First-principles data

MACE-MPA-0 (machine-learned potential) gives Mg1 S3 Se3 Zn5 (P3m1) (+2.4% biaxial strain in the (0001) plane, other dimensions held) a total energy per atom referenced to zero strain of 10.84 meV atom⁻¹ and an average in-plane stress (σxx + σyy)/2 (tensile > 0) of 3.035 GPa. LDA gives Ca1 Cl4 Cs1 Rb1 (I4mm) (+2.4% biaxial strain in the (001) plane, other dimensions held) a total energy per atom referenced to zero strain of 7.081 meV atom⁻¹ and an average in-plane stress (σxx + σyy)/2 (tensile > 0) of 1.404 GPa. PBEsol predicts that As1 Be2 P3 Sn2 (C2) (-1.2% biaxial strain in the (001) plane) has a total energy per atom referenced to zero strain of 2.737 meV atom⁻¹ and an average in-plane stress (σxx + σyy)/2 (tensile > 0) of -1.838 GPa. GFN1-xTB (tight binding) predicts that α-Sn (Fd-3m) (+2.4% biaxial strain in the (001) plane, other dimensions held) has a total energy per atom referenced to zero strain of 14.94 meV atom⁻¹ and an average in-plane stress (σxx + σyy)/2 (tensile > 0) of 2.744 GPa. PBEsol gives In7PAs6 (R3m) (-1% uniaxial strain along [11-20]) a total energy per atom referenced to zero strain of 0.642 meV atom⁻¹ and a uniaxial stress (tension positive) of -0.750 GPa. rigid-ion Morse (force field) gives MgZn2O3 (P3m1) (+4.5% biaxial strain in the (0001) plane) a total energy per atom referenced to zero strain of 33.74 meV atom⁻¹ and an average in-plane stress (σxx + σyy)/2 (tensile > 0) of 9.741 GPa. SevenNet-l3i5 (machine-learned potential) gives Li1 Lu1 Ni1 Sn1 (F-43m) (+1% biaxial strain in the (001) plane) a total energy per atom referenced to zero strain of 1.227 meV atom⁻¹ and an average in-plane stress (σxx + σyy)/2 (tensile > 0) of 1.171 GPa. MACE-MPA-0 (machine-learned potential) gives Al1 Cr1 Ni1 Ti1 (F-43m) (-2.4% uniaxial strain along [001]) a total energy per atom referenced to zero strain of 4.178 meV atom⁻¹ and a uniaxial stress (tension positive) of -4.381 GPa. MACE-MPA-0 (machine-learned potential) predicts that Au3 Ge1 Sr2 (R-3m) (+1.5% biaxial strain in the (0001) plane, other dimensions held) has a total energy per atom referenced to zero strain of 3.459 meV atom⁻¹ and an average in-plane stress (σxx + σyy)/2 (tensile > 0) of 1.528 GPa. Stillinger-Weber (force field) predicts that zinc-blende ZnS (F-43m) (-2% biaxial strain in the (110) plane) has a total energy per atom referenced to zero strain of 5.625 meV atom⁻¹ and an average in-plane stress (σxx + σyy)/2 (tensile > 0) of -2.536 GPa. PBEsol gives Ca3 S4 Sr1 (P4/mmm) (-1.5% uniaxial strain along [110]) a total energy per atom referenced to zero strain of 2.240 meV atom⁻¹ and a uniaxial stress (tension positive) of -2.096 GPa. r2SCAN+SOC gives Mg1 Se5 Sn4 (R-3m) (+1% biaxial strain in the (0001) plane) a total energy per atom referenced to zero strain of 1.291 meV atom⁻¹ and an average in-plane stress (σxx + σyy)/2 (tensile > 0) of 0.807 GPa. MACE-MPA-0 (machine-learned potential) gives Ni1 P3 Si2 (Imm2) (+3% uniaxial strain along [100]) a total energy per atom referenced to zero strain of 3.462 meV atom⁻¹ and a uniaxial stress (tension positive) of 2.163 GPa. PET-MAD-S 1.6 (machine-learned potential) predicts that C2 Ge1 Si3 (I-4m2) (+1.5% biaxial strain in the (100) plane) has a total energy per atom referenced to zero strain of 5.778 meV atom⁻¹ and an average in-plane stress (σxx + σyy)/2 (tensile > 0) of 4.622 GPa. SevenNet-l3i5 (machine-learned potential) predicts that Si1 Sn1 (Fmmm) (+1.6% biaxial strain in the (010) plane) has a total energy per atom referenced to zero strain of 4.826 meV atom⁻¹ and an average in-plane stress (σxx + σyy)/2 (tensile > 0) of 1.623 GPa. MS0 gives Hf2Ge (I4/mcm) (+1.5% uniaxial strain along [100]) a total energy per atom referenced to zero strain of 2.915 meV atom⁻¹ and a uniaxial stress (tension positive) of 3.287 GPa. LDA gives Mg1 O2 Zn1 (Pmmn) (-1.5% biaxial strain in the (100) plane) a total energy per atom referenced to zero strain of 5.184 meV atom⁻¹ and an average in-plane stress (σxx + σyy)/2 (tensile > 0) of -6.126 GPa. PET-OMAD-S (machine-learned potential) predicts that Al5 As2 Bi1 P2 (R3m) (-1% biaxial strain in the (0001) plane) has a total energy per atom referenced to zero strain of 2.029 meV atom⁻¹ and an average in-plane stress (σxx + σyy)/2 (tensile > 0) of -1.416 GPa. LDA gives Ca1 Ga1 H5 (P21) (+1% biaxial strain in the (001) plane) a total energy per atom referenced to zero strain of 0.395 meV atom⁻¹ and an average in-plane stress (σxx + σyy)/2 (tensile > 0) of 0.971 GPa. PET-OMAD-S (machine-learned potential) gives Bi1 Ga1 O3 (Pcca) (+1.5% biaxial strain in the (010) plane) a total energy per atom referenced to zero strain of 2.374 meV atom⁻¹ and an average in-plane stress (σxx + σyy)/2 (tensile > 0) of 1.803 GPa. BEEF-vdW predicts that Ag2 Hg1 S3 Se1 Sn1 (Cm) (+2% uniaxial strain along [010], other dimensions held) has a total energy per atom referenced to zero strain of 1.897 meV atom⁻¹ and a uniaxial stress (tension positive) of 1.155 GPa. r2SCAN+rVV10 predicts that InAl3P3Sb (Pmm2) (+1.5% biaxial strain in the (001) plane) has a total energy per atom referenced to zero strain of 3.575 meV atom⁻¹ and an average in-plane stress (σxx + σyy)/2 (tensile > 0) of 1.606 GPa. r2SCAN predicts that Cl3 Cs2 Tl1 (Immm) (+1.5% biaxial strain in the (001) plane) has a total energy per atom referenced to zero strain of 1.330 meV atom⁻¹ and an average in-plane stress (σxx + σyy)/2 (tensile > 0) of 0.353 GPa. r2SCAN+D3(BJ) gives In2Se5S (P1) (+2% uniaxial strain along [001], other dimensions held) a total energy per atom referenced to zero strain of 1.437 meV atom⁻¹ and a uniaxial stress (tension positive) of 0.788 GPa.